crystal; symmetry; method; remark; excess enthalpy over a mechanical mixture of P3m1 SrBeAsH and P3m1 SrBeSbH [meV per atom]
rhombohedral Be₃Sr₃Sb₂AsH₃; R3; r²SCAN+D3(BJ)-ATM; doubtful: it includes the strain energy of another functional's geometry; 7.085